When Sr2InNbO6 (phase not stated) is measured, the static permittivity is 26 (ceramic, microwave frequency). With r2SCAN+D3, we obtain for the strontium indium niobium oxide Sr$_{2}$InNbO$_{6}$ (space group P2$_{1}$/c) a static dielectric constant of 23.8.

Measurements on TaN (Fm-3m) find a = 4.33 Å (cubic). With HSE06+D3, we obtain for rock salt TaN a lattice constant a of 4.340 Å.

Calculations on witherite (BaCO$_{3}$) (space group Pnma) with hybrid DFT (HSE06) yield a calculated band gap of 6.28 eV.

Experimentally, PbMg2 (Fm-3m) has a bulk modulus of 38.6 GPa. With HSE06+D3, we obtain for antifluorite PbMg$_{2}$ a bulk modulus of 48 GPa.